First-principles data

cubic SrTiO3 (Pm-3m) with H on 4.17% of the O sites (2.1×10²¹ cm⁻³), periodic array of neutral dopants, at the undoped r2SCAN lattice, no spin-orbit coupling by HSE06 on r2SCAN geometries (remark: not checked against measurements) -> shift on doping of the fourth-lowest level into which the valence band edge splits -0.023 eV, spectral weight of the fourth-lowest level into which the valence band edge splits 33 %